According to rev-vdW-DF2, the TS for inward diffusion of N at Ir(100) (1.7 N atoms/nm², between its most stable site up to 2.15 Å deep and that 2.15 to 4.3 Å deep) (remark: the real surface reconstructs, unlike this one; the saddle leads to a state with a displaced host atom) has a height of the nitrogen atom over the uppermost atoms of the pristine surface of -1.30 angstrom, a distance from the nitrogen atom to its nearest iridium neighbor of 1.91 angstrom and an AIM atomic charge q_N of -0.69 e. According to optB88-vdW//rev-vdW-DF2, the breakup of surface-bound HCOOH into adsorbed HCO and OH fragments on the (111) face of rhodium already carrying 6.0 CO per square nanometer (1.01 nm² cell) (remark: the same calculation in rev-vdW-DF2 missed its lab check on clean surfaces' barriers; the barrier may be too high, as the path starts above the reactants' lowest state; any barrier to entering the layer is left out) has a transition-state level on the energy profile, with the gas-phase reactant as zero of -0.33 eV. According to ωB97M-V without VV10//ωB97X-D3(BJ), gaseous Al(NH2)3 (name: triamidoaluminium) has a molecular dipole moment of 0.01 D. At the transition-state theory on rev-vdW-DF2//r²SCAN+rVV10 level, bis(ethylcyclopentadienyl)ruthenium adsorbed on a full inhibitor layer of HCOOH (bound by HCOOH + OH* → CHO2* + H2O; 4.1 per nm²) on a-SiO2 slab with 4.1 surface OH per nm² (1.45 nm² cell, gas at 10 Pa) (remark: not checked against measurements; one patch of a glass that a learned potential made; the slab has a lower form; with estimated vibrations) shows a log10(θ) at adsorption-desorption equilibrium for the intact molecule, 250 °C, reactions ignored of -8.2.